Simulation summary

Formula  Symmetry  Theory  Result
GdYAu  Pnma  r2SCAN meta-GGA  B0 64 GPa
GdWB4  P6/mmm  r2SCAN meta-GGA  crystallographic density Dx 10.48 g/cm^3; cohesive energy of the solid 6.57 eV per atom; total DOS at the Fermi energy 0.26 per eV per atom